When a tin-for-arsenic substitution (site 3 of 3) in Al6 As3 P2 Sb1 (P3m1) (1 in 9) is calculated with PBEsol, the calculated widest band gap in the vicinity of the Fermi level is 0.512 eV and the calculated HOMO-LUMO energy gap ΔEHL is 0.000 eV. We ran optPBE-vdW on an iron-for-vanadium substitution (site 2 of 2) in Au1 C2 S1 V4 (P-6m2) (1 in 16) and found that its density of states N(E) averaged over approximately EF ± 0.4 eV is 0.738 states/eV per atom. We ran r2SCAN on As1 Ga4 N2 P1 (Amm2) and found that its unit-cell edge length a is 3.563 angstrom, its b is 7.137 angstrom and its lattice constant c is 10.03 angstrom. We ran PET-OMAD-S (machine-learned potential) on the (110) Ge2 Ir1 surface (Fm-3m) (4.2 Å film) and found that its specific surface energy is 1.10 J m⁻². When a (11-20)-oriented film of Ir1 Ni1 Sr1 Zn1 (about 8 Å thick, with Ru for the outermost Ir) is calculated with HSE06, the calculated band gap is 0.00 eV. We ran LDA on the (010) In3 La2 Te6 Y1 surface (C2/m) (6.7 Å film) and found that its electron affinity χ is 3.83 eV. When the (110) Cs2 F6 Rb1 Sc1 surface (Fm-3m) (6.6 Å film) is calculated with PBEsol, the electron affinity χ is 1.39 eV. When Ba1 Cd1 Ga2 Zn1 (C2) is calculated with r2SCAN+D4, the density of states N(E) averaged over approximately EF ± 0.4 eV is 0.422 states/eV per atom. We ran r2SCAN on a neutral vacant hydrogen site (site 2 of 2) in Al1 Cs1 F4 H4 O2 (C2/c) (24-atom cell) (remark: doubtful: differences from other cells or methods may come from unequal k-meshes, smearings or other settings) and found that its largest atomic spin magnetic moment is 0.417 μ_B. We ran r2SCAN on neutral platinum on the zirconium site in Ga2 Pt1 Zr1 (Pnma) (32-atom cell, from the pure elements) and found that its ΔEf is 2.36 eV. We ran r2SCAN on a cobalt-for-iron substitution in calcite-type ferric borate (1 in 8) and found that its calculated widest band gap in the vicinity of the Fermi level is 0.826 eV and its calculated HOMO-LUMO energy gap ΔEHL is 0.000 eV. When a neutral vacant tin site in Au3 Sn4 U3 (I-43d) (40-atom cell, from the pure elements) is calculated with PBEsol (remark: not the ground state), the ΔEf is 2.34 eV. We ran HISS on Ta substituting for Ga in zinc-blende GaAs (F-43m) (1 in 16) and found that its calculated HOMO-LUMO energy gap ΔEHL is 1.318 eV, its cell spin magnetic moment is 2 μ_B and its largest atomic spin magnetic moment is 0.994 μ_B. We ran r2SCAN on the (11-20) Ag2 Cu7 surface (P-31m) (9.1 Å film) and found that its density of states N(E) averaged over approximately EF ± 0.2 eV is 0.306 states/eV per atom. When a freestanding sheet of Al2 Mg2 Se5 (P-3m1) (2 layers) is calculated with GW (G0W0@PBEsol), the calculated band gap is 2.74 eV. We ran HISS on a (110)-oriented film of Co1 Rh1 (about 9 Å thick ({100} on the underlying cubic axes)) and found that its net magnetic moment μ is 1.76 μB per atom. When Cl6 In1 Ni1 Rb1 (P312) is calculated with r2SCAN, the largest atomic spin magnetic moment is 1.624 μ_B. We ran WC on Al1 Y2 (Pnma) (remark: doubtful: it includes the strain energy of another functional's geometry) and found that its formation energy is -0.33 eV atom⁻¹. We ran HSE06 on V9Ir (C2/m) (remark: doubtful: it includes the strain energy of another functional's geometry) and found that its formation energy is -0.28 eV atom⁻¹. We ran r2SCAN+D4 on a neutral As-on-In antisite in In2Ga2AlAs5 (I-4m2) (30-atom cell, from the pure elements) and found that its ΔEf is 2.13 eV. When In1 Ir2 W1 (P4/mmm) is calculated with SevenNet-0 (machine-learned potential), the lowest optical phonon frequency at Γ (imaginary shown as negative) is 10.41 cm^-1. We ran HISS on the (110) Fe4 Pt1 surface (I4/m) (9.2 Å film) and found that its net magnetic moment μ is 2.59 μB per atom. When a selenium-for-phosphorus substitution in P2 Pd1 W1 (P6_3/mmc) (1 in 16) is calculated with HSE06, the energy of substitution is 0.66 eV. We ran r2SCAN+D3(BJ) on the (100) Au1 P1 Sr1 surface (I4_1md) (8.5 Å film) and found that its density of states N(E) averaged over approximately EF ± 0.2 eV is 0.368 states/eV per atom. We ran MS-B86bl on Y3Cu4Si2Ge2 (Cm) and found that its density of states N(E) averaged over approximately EF ± 0.4 eV is 0.232 states/eV per atom. When the (11-20) C1 N2 Nb1 Ta2 surface (P3m1) (4.4 Å film) is calculated with HSE06, the calculated band gap is 0.00 eV. We ran PBEsol on a neutral vacant aluminum site in Ag3 Al1 Au4 (P4/mmm) (32-atom cell, from the pure elements) and found that its ΔEf is 0.66 eV. We ran r2SCAN+rVV10 on a nickel-for-aluminum substitution (site 2 of 3) in Al5 Ga1 P6 (R3) (1 in 20) and found that its cell spin magnetic moment is 3 μ_B and its largest atomic spin magnetic moment is 1.308 μ_B. We ran optB88-vdW on As1 Pd2 Si1 Sr1 (I4mm) and found that its density of states N(E) averaged over approximately EF ± 0.4 eV is 0.500 states/eV per atom. When a cadmium-for-zinc substitution (6-fold site) in Ni1 Y1 Zn4 (P-6m2) (1 in 24) is calculated with BEEF-vdW, the energy of substitution is 0.60 eV. We ran LDA on the (11-20) Fe1 Pt2 surface (P6_3/mmc) (8.6 Å film) and found that its net magnetic moment μ is 1.31 μB per atom. We ran PET-MAD-S 1.6 (machine-learned potential) on the (0001) Al1 Ta6 Ti8 surface (R-3) (11.2 Å film) and found that its specific surface energy is 2.21 J m⁻².